{"formula": "gallium(III) phosphide", "case": "Ti substitutional on Ga (Ti_{Ga}), net spin 1 μB at charge 0 and 2 μB at charge -1", "xc": "r²SCAN", "remark": "such values missed their lab check", "spectral width of the emission at T = 0 K (e⁻ capture, initial q = 0) [eV]": 0.12, "emission FWHM at 0 K for hole capture in charge state -1 [eV]": 0.12}
{"formula": "baddeleyite-type hafnia", "case": "defect pair of a Si substitutional on Hf and a C substitutional on O (Si_{Hf}–C_{O}), on the O site with 4 Hf neighbours at a mean 2.20 Å, net spin 0 μB at charge 0 and 1 μB at charge -1", "xc": "HISS", "remark": "it has rearranged away from the named sites; one charge is never the lowest (negative U); a lower electronic state was found; one vibration describes it poorly; the host also self-traps holes; such values missed their lab check", "emission FWHM at 0 K for hole capture in charge state -1 [eV]": 0.47}
{"formula": "cubic yttria", "sg": "No. 206", "case": "Ge substitutional on Y (Ge_{Y}), on the Y site with 6 O neighbours at a mean 2.28 Å, net spin 1 μB at charge 0 and 0 μB at charge -1", "xc": "HISS", "remark": "one charge is never the lowest (negative U); one vibration describes it poorly; the host also self-traps holes; such values missed their lab check", "emission FWHM at 0 K for hole capture in charge state -1 [eV]": 0.38}
{"formula": "4H-SiC", "sg": "P63mc", "case": "Cl on C's site next to vanadium (V, which isn't a vacancy) on Si's site, on the hexagonal site of C and the hexagonal site of Si, net spin 2 μB at charge 0 and 3 μB at charge -1, in a metastable form at charge 0", "xc": "HSE", "remark": "the spin is unsure; depends on the cell's size; such values missed their lab check", "emission FWHM at 0 K for hole capture in charge state -1 [eV]": 0.45}
{"formula": "zinc-blende SiGe", "case": "Cu interstitial defect (Cu_{i}), an ordered alloy, net spin 0 μB at charge +1 and 1 μB at charge 0", "xc": "HSE", "remark": "such values missed their lab check", "spectral width of the emission at T = 0 K (e⁻ capture, initial q = +1) [eV]": 0.05, "emission FWHM at 0 K for hole capture in charge state 0 [eV]": 0.05}
{"formula": "silicon", "case": "defect pair of a substitutional Se dopant and a substitutional In dopant (Se_{Si}–In_{Si}), net spin 0 μB at charge +1 and 1 μB at charge 0", "xc": "HSE", "remark": "such values missed their lab check", "spectral width of the emission at T = 0 K (e⁻ capture, initial q = +1) [eV]": 0.06, "emission FWHM at 0 K for hole capture in charge state 0 [eV]": 0.07}
{"formula": "monoclinic zirconium dioxide", "case": "Pd substitutional on Zr (Pd_{Zr}), net spin 0 μB at charge 0 and 1 μB at charge -1", "xc": "DD-r²SCAN", "remark": "such values missed their lab check", "spectral width of the emission at T = 0 K (e⁻ capture, initial q = 0) [eV]": 0.63}
{"formula": "beta-silicon nitride", "case": "defect pair of Si on the N site and an Al substitutional on Si (Si_{N}–Al_{Si}), on the N site with 3 Si neighbours at a mean 1.73 Å, net spin 0 μB at charge +2 and 1 μB at charge +1", "xc": "r²SCAN", "remark": "it has rearranged away from the named sites; one charge is never the lowest (negative U); such values missed their lab check", "spectral width of the emission at T = 0 K (e⁻ capture, initial q = +2) [eV]": 0.51}
{"formula": "α-aluminum oxide", "sg": "No. 167", "case": "Re substitutional on Al (Re_{Al}), net spin 1 μB at charge -1 and 0 μB at charge -2", "xc": "DD-r²SCAN", "remark": "such values missed their lab check", "emission FWHM at 0 K for hole capture in charge state -2 [eV]": 0.71}
{"formula": "gallium(III) nitride", "case": "defect pair of a Ga vacancy and a Zn substitutional on Ga (V_{Ga}–Zn_{Ga}), net spin 2 μB at charge -2 and 1 μB at charge -3, in a metastable form at charge -3", "xc": "r²SCAN", "remark": "the pair isn't bound at some charges; such values missed their lab check", "emission FWHM at 0 K for hole capture in charge state -3 [eV]": 0.30}
{"formula": "HfZrO4", "sg": "Pc", "case": "C on O's site, on the O site with 2 Hf + 2 Zr neighbours at a mean 2.19 Å, net spin 0 μB at charge +2 and 1 μB at charge +1, in a metastable form at charge +2", "xc": "HSE", "remark": "one charge is never the lowest (negative U); the host also self-traps holes; such values missed their lab check", "emission FWHM at 0 K for hole capture in charge state +1 [eV]": 0.54}
{"formula": "β-Ga2O3", "sg": "C2/m", "case": "Hf on Ga's site next to a vacancy of Ga, on the Ga site with 4 O neighbours at a mean 1.84 Å and the Ga site with 4 O neighbours at a mean 1.84 Å, net spin 1 μB at charge -1 and 0 μB at charge -2, in a metastable form at charge -2", "xc": "DD-r²SCAN", "remark": "it has rearranged away from the named sites; one charge is never the lowest (negative U); the host also self-traps holes; such values missed their lab check", "emission FWHM at 0 K for hole capture in charge state -2 [eV]": 0.58}
{"formula": "gallium(III) arsenide", "case": "defect pair of a Ga vacancy and a Be substitutional on Ga (V_{Ga}–Be_{Ga}), net spin 2 μB at charge -2 and 1 μB at charge -3", "xc": "HSE", "remark": "the pair isn't bound at some charges; such values missed their lab check", "spectral width of the emission at T = 0 K (e⁻ capture, initial q = -2) [eV]": 0.14, "emission FWHM at 0 K for hole capture in charge state -3 [eV]": 0.08}
{"formula": "rutile SnO2", "sg": "P42/mnm", "case": "Re on Sn's site, net spin 0 μB at charge +3 and 1 μB at charge +2", "xc": "HISS", "remark": "such values missed their lab check", "spectral width of the emission at T = 0 K (e⁻ capture, initial q = +3) [eV]": 0.52}
{"formula": "2H-WS2", "sg": "P63/mmc", "case": "C on S's site, net spin 0 μB at charge 0 and 1 μB at charge -1", "xc": "DD-r²SCAN", "remark": "such values missed their lab check", "spectral width of the emission at T = 0 K (e⁻ capture, initial q = 0) [eV]": 0.13, "emission FWHM at 0 K for hole capture in charge state -1 [eV]": 0.12}
{"formula": "aluminum nitride", "case": "Tc substitutional on Al (Tc_{Al}), net spin 5 μB at charge -1 and 4 μB at charge -2", "xc": "r²SCAN", "remark": "such values missed their lab check", "emission FWHM at 0 K for hole capture in charge state -2 [eV]": 0.46}
{"formula": "A-type lanthana", "case": "Hf substitutional on La (Hf_{La}), net spin 1 μB at charge 0 and 0 μB at charge -1, in a metastable form at charge 0", "xc": "r²SCAN", "remark": "one charge is never the lowest (negative U); the host also self-traps holes; such values missed their lab check", "emission FWHM at 0 K for hole capture in charge state -1 [eV]": 0.42}
{"formula": "Si2N2O", "sg": "Cmc21", "case": "F on O's site, net spin 1 μB at charge 0 and 0 μB at charge -1, in a metastable form at charge -1", "xc": "r²SCAN", "remark": "one charge is never the lowest (negative U); such values missed their lab check", "emission FWHM at 0 K for hole capture in charge state -1 [eV]": 0.64}